[r2SCAN+rVV10] OH-terminated α-cristobalite SiO2(101) with 4.9 single Si-OH groups per nm², band of the O-H stretch of hydrogen-bonded OH bonded to Si (the lower in wavenumber of 2 such; 2 modes per cell) at the reacting site after the step Ge-O-H* + HfCl4 → Ge-O-HfCl3* + HCl (earlier: GeCl4 binds at O-H and loses Cl as HCl, then H2O replaces the grafted group's Cl with OH, releasing HCl (three times)), 1.6 nm² per periodic cell (remark: such values missed their lab check in r2SCAN+rVV10; the product may have lower forms; rough for a hydrogen-bonded group): anharmonic wavenumber (Morse estimate) = 3265 cm-1